First-principles data

tetragonal CoGaAlO4 (P4_122) by r2SCAN+U shifted to the HSE06 gap => E_onset (direct absorption, α = 1/μm) 4.81 eV, calculated blueshift of the absorption onset from the bandgap 0.64 eV, E_onset (direct absorption, α = 10/μm) 5.05 eV, α_direct at λ = 589 nm 0.00 per μm, ideal solar cell efficiency for a 0.5 μm thick absorber with direct absorption only 0.0 %
Yb3Al5O12 (Ia-3d) by DFT (r2SCAN) => mean Yb Bader volume 11.7 Å^3, mean Al Bader volume 3.4 Å^3, mean O Bader volume 13.3 Å^3
orthorhombic MgGa8Al2 (Cmmm) by hybrid DFT (HSE06) => calculated VBM–CBM gap 0.00 eV
orthorhombic KHoMo2O8 (Pbcn) by r2SCAN shifted to the HSE06 gap (remark: 4f levels left out) => E_onset (direct absorption, α = 1/μm) 5.23 eV, calculated blueshift of the absorption onset from the bandgap 0.23 eV, E_onset (direct absorption, α = 10/μm) 5.46 eV, α_direct at λ = 589 nm 0.00 per μm, ideal solar cell efficiency for a 0.5 μm thick absorber with direct absorption only 0.0 %